First-principles data

When B13C3N12 [P-3m1] is calculated with DFT-r2SCAN, the volume is 9.5 Å³ per atom.

We ran r²SCAN+rVV10 on trigonal RbNi6In3Sb2 [P-3m1] and found that its shear modulus is 22 GPa and its Young's modulus is 57 GPa.

We ran DFT-r2SCAN on the (10-11) surface of LaMo6Te8 [R-3] and found that its work function is 4.44 eV.

When monoclinic Na15In(CN2)8 [Cm] (non-spin-polarized) is calculated with DFT-r2SCAN, the density is 2.44 g/cm³ and the cohesive energy is 4.41 eV/atom.

When orthorhombic Mo2SiS6 [Cmm2] is calculated with r²SCAN+rVV10, the density is 3.43 g/cm³, the energy above competing phases is 72 meV/atom and the cohesive energy is 4.76 eV/atom.

We ran r²SCAN+rVV10 on MnGeO3(SO4) [P-3] and found that its volume is 10.5 Å³ per atom.

We ran DFT-r2SCAN on tetragonal NaTa11B4Bi2 [I-4m2] and found that its bulk modulus is 126 GPa.

We ran DFT-r2SCAN on monoclinic Ti7Ta2Sn2C6As2 [P2/m] and found that its volume is 13.7 Å³ per atom.

We ran DFT-r2SCAN on Ta2NbC2S [P63/mmc] and found that its density is 11.21 g/cm³, its energy above competing phases is 158 meV/atom, its cohesive energy is 7.45 eV/atom and its states at Fermi level is 0.29 per eV per atom.

We ran r²SCAN+U on triclinic Co8OsO4(SO4)7 [P1] (remark: the magnetic order is undecided) and found that its net moment is 0.12 μB per atom.

We ran a hydrogen-like model (on r²SCAN+rVV10's band mass) on H at an interstitial site (H_i) in cubic LiNbIrAl [F-43m] (remark: a hydrogen-like estimate) and found that its defect's donor level, below the conduction-band bottom is 0.00 eV and its defect's deepest level, from the nearer band edge is 0.00 eV.

When trigonal Sr3La3Sc3Ge2SiO18 [P3] is calculated with DFT-HSE06, the calculated band gap is 6.04 eV.

We ran DFT-r2SCAN on trigonal Pb2O3 [P-31m] and found that its calculated band gap is 2.22 eV.

When a (100)-oriented tetragonal Zr3Ti4Al13 surface [P4/mmm] is calculated with DFT-r2SCAN, the surface energy is 1.70 J/m².

When hexagonal Sc2Ti3Ge3 [P63/mcm] is calculated with DFT-r2SCAN, the net moment is 0.00 μB per atom.

We ran PBE0 on tetragonal Li2BeO2 [I-42d] and found that its energy of formation is -2.30 eV per atom.